According to PBE0-D3(BJ)/SMD//B3LYP-D4, the Si-C bond-breaking step in wet etching of low-k SiCOH (modeled by the Si(OSiH3)3-CH3 cluster) by aqueous OH⁻ (1 M etchant, 3 more waters treated explicitly, associative channel) (remark: this method missed its lab check; the change with temperature is unreliable; B3LYP-D4 and ωB97M-V disagree, so the saddle may be misplaced) has a log10 of the Eyring rate per bond in s⁻¹ (80 °C, 1 mol/L of etchant) of -9.8.
At the DD-PBE0 on r2SCAN geometries level, one excess La atom in amorphous carbon hydrogenated to 36 at.% H (ground-state site in each structural model, averaged over models) (remark: not checked against measurements; the glass is a bond-switching model) shows a transition level above valence band (+1/0) of 1.89 eV.
According to HSE06 on r2SCAN geometries, an In atom (bonded to 6 O; 2.30 Å from the defect) at an O vacancy holding one H (charge +1; as H on metal; the missing O was bonded to 3 In and 1 Zn; nearest metals In at 2.0 Å, In at 2.3 Å, In at 2.5 Å, Zn at 2.6 Å and Zn at 2.6 Å) in amorphous indium zinc oxide with an atomic In:Zn ratio of 1:1 (remark: such values missed their lab check, which had only other elements; a learned potential made the glass; the sign means little, as η is near 1) has a quadrupole coupling C_Q of ¹¹⁵In of 159 MHz.
According to HSE06-D3(BJ)//r2SCAN+rVV10, the reaction Sb (second layer) + Ge (top layer) → Sb (top layer) + Ge (second layer) (direct exchange between the top two layers; the two bonded atoms swap places directly, with no adatom or vacancy to help) on 2×1-reconstructed clean Ge(001) (slab model with a 2.56 nm² lateral cell) (remark: not checked against measurements; a bare dimer is flat rather than buckled in some state; the reference surface relaxed to a lower form) has a reaction energy of -0.54 eV.
At the ωB97M-V//r2SCAN+rVV10 level, the reaction [C4H7O2]* + Mo(CO)6 → [C4H7O2]Mo(CO)5* + CO at a full inhibitor layer of butanoic acid (bound by nPrCOOH + OH* → C4H7O2* + H2O; 3.4 per nm²), less one molecule per cell, on non-crystalline SiO2 with 4.1 surface OH groups per square nanometer (1.45 nm² of surface per supercell) (remark: not checked against measurements; a higher saddle may lie on the way; an unconfirmed saddle; one patch of a glass that a learned potential made; the slab has a lower form) shows a transition-state energy (relative to the separated reactants) of 0.50 eV and an activation barrier (from the adsorbed state) of 1.23 eV.
According to PBE0-D3(BJ)//ωB97X-D3(BJ), the gas-phase dissociative ionization e⁻ + Co(O)H → CoH + O⁺ + 2 e⁻ (remark: not checked against measurements) has a thermochemical threshold energy at 0 K of 17.70 eV.
At the transition-state theory on RPBE with r2SCAN+rVV10's prefactor level, a lone Ru ad-atom on Au(100) (remark: the same calculation in r2SCAN+rVV10 missed its lab check on barriers; the adatom is metastable, as it's lower once it enters or rearranges the surface; the prefactor is assumed, and may be tenfold off; only a scale, as the barrier is under 3 kT) shows a rate per path of exchange with a surface atom (400 °C) of 2.9e+11 s⁻¹.
At the LAK + Boltzmann transport with a constant relaxation time level, the titanium osmium phosphide TiOsP in P-62m (DFT-r2SCAN optimised crystal structure) (remark: the same calculation in r2SCAN missed its lab check on Hall coefficients for a constant mean free path; a component's sign depends on the scattering that is assumed; so anisotropic that a polycrystal's value can lie far from the mean) shows an ordinary weak-field Hall coefficient at 295 K (negative if electron-like) (field along a) of -0.385 ×10⁻¹⁰ m³/C, an ordinary weak-field Hall coefficient at 295 K (negative if electron-like) (field along c) of 7.83 ×10⁻¹⁰ m³/C and an ordinary weak-field Hall coefficient at 295 K (negative if electron-like) (averaged over directions) of 2.35 ×10⁻¹⁰ m³/C.
According to r2SCAN-D4/SMD//B3LYP-D4, the Si–O bond-breaking reaction in aqueous H3PO4 etching of As-doped oxide, modeled by the Si(OH)3-OAs(OH)2 cluster (1 M etchant, 3 more waters treated explicitly, associative channel, distinct from the lowest-lying path found) (remark: this method missed its lab check) has a Gibbs energy barrier at 25 °C (largest rise from the reactants or any minimum reached first) of 59.6 kJ/mol.
According to CCSD(T)//ωB97X-D3(BJ), the gas-phase ion-pair formation e⁻ + Bi(OH)3 → Bi(OH)2⁺ + OH⁻ + e⁻ (remark: not checked against measurements) has a thermochemical threshold energy at 0 K of 9.10 eV.
At the scalar-relativistic r2SCAN level, a neutral Sr atom interacting with a neutral Pb atom in vacuum (for the lowest-energy unrestricted determinant found) shows an expectation value of S² (1.4 Å apart) of 0.00, an expectation value of S² (1.5 Å apart) of 0.00, an expectation value of S² (1.6 Å apart) of 0.00, an expectation value of S² (1.8 Å apart) of 0.00, an expectation value of S² (2 Å apart) of 0.00 and an expectation value of S² (2.2 Å apart) of 2.01.
According to r2SCAN, interstitial oxygen paired with off-centre substitutional sulfur on the aluminum site in Al in Fm-3m (108-site supercell, O–S distance 3.01 Å, 2 shared host neighbors, O coordinated by 4 Al and S by 5 Al) has a displacement of S off the lattice site of 0.72 Å.
At the ωB97M-V//PBE0-D3(BJ) level, the gas-phase reaction ScEt3 + NH3 → ScEt2(NH2) + C2H6 (remark: not checked against measurements) shows a reaction enthalpy at 298 K of -123.5 kJ/mol, a Gibbs energy of reaction at 298 K and 1 bar of -122 kJ/mol, a Gibbs energy of reaction at 500 K and 1 bar of -122 kJ/mol and a Gibbs energy of reaction at 700 K and 1 bar of -123 kJ/mol.
At the LC-ωPBE-D3(BJ)/SMD//B3LYP-D4 level, the cleavage of the Si–Ge bond by aqueous OH⁻ in the SiH(SiH3)2-GeH3 cluster model of SiGe (1 M etchant, 3 more waters treated explicitly, associative channel) (remark: this method missed its lab check; the change with temperature is unreliable; ωB97M-V's barriers for Ge and SiGe are far above those from measured etch rates) shows a log10 of the Eyring rate per bond in s⁻¹ (80 °C, 1 mol/L of etchant) of -0.4.
According to r2SCAN, a Ga atom (bonded to 4 O; 3.65 Å from the defect) at an O vacancy holding two H (charge +2; as one H on metal and a hydroxyl; the missing O was bonded to 2 In, 1 Ga and 1 Zn; nearest metals Ga at 1.9 Å, Zn at 2.4 Å, In at 2.7 Å, In at 3.0 Å and In at 3.7 Å) in non-crystalline In–Ga–Zn oxide with [In]:[Ga]:[Zn] = 3:2:1 (remark: such values missed their lab check; a learned potential made the glass) has a quadrupole coupling C_Q of ⁷¹Ga of -15.0 MHz and a field-gradient asymmetry η of 0.52.
At the r2SCAN level, a Ga atom (neighbours O at 1.85, 1.88, 1.92 and 2.02 Å; H at 1.85 Å; nearest metal Zn at 2.86 Å; 1.85 Å from the defect) at an O vacancy holding one H (charge 0; as H on metal; the missing O was bonded to 1 In, 1 Ga and 2 Zn; nearest metals Zn at 1.7 Å, Zn at 1.9 Å, Ga at 2.2 Å, In at 2.3 Å and Zn at 2.8 Å) in non-crystalline In–Ga–Zn oxide with [In]:[Ga]:[Zn] = 1:3:6 (remark: a learned potential made the glass; it may ionize in a larger cell; this form is never the stable one in HSE06) shows a net s spin on the atom (in its PAW sphere) of 0.011 electrons, a net p spin on the atom (in its PAW sphere) of 0.019 electrons and a net d spin on the atom (in its PAW sphere) of 0.005 electrons.
At the HSE06 at r2SCAN's lattice level, antisite N on the O sublattice next to a F-for-O substitution in Si2N2O in Cmc21 (q = 0, point group Cs) shows a mean distance from N to 2 Si neighbours (for the defect's N) of 1.612 Å and a mean distance from F to 2 Si neighbours (for the defect's F) of 1.784 Å.
According to HSE06 on r2SCAN geometries, an O atom (bonded to 4 Zn at 1.99 to 2.12 Å) in amorphous indium zinc oxide with an atomic In:Zn ratio of 1:5 (no defects, quench #1) (remark: such values missed their lab check; a learned potential made the glass) has a quadrupole coupling C_Q of ¹⁷O of -2.38 MHz.
According to r2SCAN-D4/SMD//B3LYP-D4, the aqueous-phase hydrolysis of the Si-O linkage by H3O⁺ in the Si(OH)F2-OSi(OH)3 cluster representing SiO2 (1 M etchant, 3 more waters treated explicitly, associative channel, distinct from the lowest-lying path found) (remark: this method missed its lab check; probably too high, as the hydronium must stay beside the bond) has a Gibbs energy barrier at 25 °C (largest rise from the reactants or any minimum reached first) of 73.2 kJ/mol.
According to scalar-relativistic LDA, a neutral P atom interacting with a neutral Pb atom in vacuum (ΔE = E_pair − ΣE_atom, lowest electronic state identified) (remark: not checked against measurements) has an interaction energy (0.7 Å apart) of 607.3 eV, an interaction energy (0.8 Å apart) of 369.0 eV and an interaction energy (0.9 Å apart) of 227.3 eV.
According to r2SCAN, a Zr interstitial in cobalt silicide CoSi2 in Fm-3m (remark: not checked against measurements) has a formation energy relative to that of Zr's most stable site (extreme Co-rich limit, where a native defect costs no energy) of 0.21 eV, a formation energy relative to that of Zr's most stable site (extreme Si-rich limit, where a native defect costs no energy) of 0.00 eV and a formation energy relative to that of Zr's most stable site (chemical potentials midway between their two extremes) of 0.00 eV.
At the ωB97M-V//ωB97X-D3(BJ) level, the dissociation of WF5Cl⁻ into WF4Cl and F⁻ in the gas phase (remark: not checked against measurements) shows a dissociation energy at 0 K of 4.76 eV.
At the transition-state theory on r2SCAN+rVV10 (no better than guessing on published processes) level, the initial uptake of tetrakis(dimethylamido)hafnium after the inhibitor 2,2,6,6-tetramethyl-3,5-heptanedione (enol) (100 Pa; a full layer wherever it stays) on bare Cu(111) versus amorphous SiO2 with 4.1 OH per nm² (precursor at 10 Pa) (remark: this method missed its lab check on sticking probabilities; first steps on ideal surfaces, not a film's selectivity; one patch of a glass that a learned potential made; the limits are for a further step that takes 1 s or no time; the slab has a lower form; this approach missed its lab check on selectivity; uptake on Cu(111) may be too high; uptake on SiO2 is rough) shows a lower limit of log10 of the uptake rate on Cu(111) over that on SiO2 (250 °C) of 2.7, a lower limit of log10 of the uptake rate on Cu(111) over that on SiO2 (350 °C) of 2.3, a upper limit of log10 of the uptake rate on Cu(111) over that on SiO2 (250 °C) of 13.4 and a upper limit of log10 of the uptake rate on Cu(111) over that on SiO2 (350 °C) of 12.4.
According to PBEsol ΔSCF on r2SCAN+rVV10 geometries, a surface Pt atom (bonded to 9 Pt, and to Ru of the adsorbate; level with the adsorbate-free surface's top heavy atom) beside the adsorbed product of the step Ru(dmbd)(CO)3 → C9H9O3Ru* + H* (Ru(dmbd)(CO)3 dissociates at a C-H bond of one of the diene's methyls; dmbd = 2,3-dimethylbutadiene) on clean (111) surface of platinum (coverage 0.94 × 10¹⁴ cm⁻²) (remark: its lab check passed, but had no case like this; the program warned about the relaxation's electronic state; the product may have lower forms) has a core-level Pt 4f7/2 binding energy (from the Fermi level, calibrated to one measured line) of 70.88 eV and a core-level Pt 4f7/2 binding-energy shift (relative to the substrate's own line) of -0.18 eV.
At the r2SCAN+rVV10 level, HCl adsorbed on the clean TiN(100) surface (coverage 0.86 per nm², reacted: split into Cl (on Ti) and H (on Ti), 1 Cl-H bond opened) (remark: this method missed its lab check) shows a reactive adsorption energy from the gas (negative if exothermic) of -1.74 eV.
According to HSE06, a H-for-N substitution in gallium aluminum nitride GaAl7N8 in Cm (ordered alloy, site 4b, coordination 3 Al + 1 Ga, mean host bond length 1.90 Å) (remark: the host's gap may be too narrow) has a transition level above valence band (+2/0) of 2.92 eV, a transition level below conduction band (+2/0) of 2.31 eV, a transition level above valence band (0/-1) of 4.48 eV and a transition level below conduction band (0/-1) of 0.75 eV.
At the ωB97M-V//PBE0-D3(BJ) level, the gas-phase reaction SiMe3(OEt) + H2O → SiMe3(OH) + EtOH (remark: not checked against measurements; the barrier from the reactants' complex may be much higher) shows an activation enthalpy at 298 K (one step, from separated reactants) of 120.4 kJ/mol, a Gibbs energy of activation at 298 K and 1 bar (one step, from separated reactants) of 168 kJ/mol, a Gibbs energy of activation at 500 K and 1 bar (one step, from separated reactants) of 201 kJ/mol and a Gibbs energy of activation at 700 K and 1 bar (one step, from separated reactants) of 234 kJ/mol.
According to ωB97M-V//ωB97X-D3(BJ), the gas-phase ion-pair formation e⁻ + TaMe3 → TaMe2⁺ + CH3⁻ + e⁻ (remark: not checked against measurements; a ground state's spin is unsure; spin-contaminated) has a thermochemical threshold energy at 0 K of 9.71 eV.
According to HISS, a peroxide defect formed by hole self-trapping (charge state +2) in a-In2O3 (on atoms near (within a few Å of) an O site of the highest valence state, which started with In bonds of 2.14, 2.21, 2.31 and 2.31 Å) (remark: a learned potential made the glass; not checked against measurements, and a related check on crystals missed; a single hole may be bound too weakly; one site in one model) has an effective correlation energy U of -0.35 eV.
At the ωB97M-V/C-PCM//B3LYP-D4 level, the aqueous cleavage of the Sn-O bond of Sn(OH)3-OIn(OH)2(H2O) (a cluster model of an oxide of In, Ga, Zn or Sn, such as IGZO or ITO) by HF (explicit solvation by 3 further H2O, 1 mol dm⁻³ etchant, mechanism in which the metal first coordinates the new ligand) (remark: this method missed its lab check; the change with temperature is unreliable; the metal has fewer neighbors than in many solids, so may react far more easily than its film; the metal may hold too few waters; ωB97M-V's barriers on metals are below measured ones; forms with a further bridge, which can be much lower, were left out) shows a log10 of the Eyring rate per bond in s⁻¹ (80 °C, 1 mol/L of etchant) of 4.3.
At the LC-ωPBE-D3(BJ)/SMD//B3LYP-D4 with no outer waters level, the aqueous conversion of [Zn(NH3)2(H2O)4]²⁺ (octahedral, singlet) to [Zn(NH3)2(H2O)2]²⁺ (tetrahedral, singlet) (balancing H2O in the liquid state) (remark: not checked against measurements) shows a standard Gibbs energy change at 25 °C of -15.1 kJ/mol.
At the LDA level, wurtzite AlN with Lu on 16.7% of the cation sites (stress-free, one quasi-random Al40Lu8N48 cell) shows a longitudinal sound speed along c at open circuit of 8.02 km/s.